First-principles data

N12-SX run on Ca₂AlGaO₅ (space group #1) (remark: doubtful: it includes the strain energy of another functional's geometry) finished: mixing energy relative to Ca₂Ga₂O₅ and Ca₂Al₂O₅ in the Ima2 structure = 1.150 meV per atom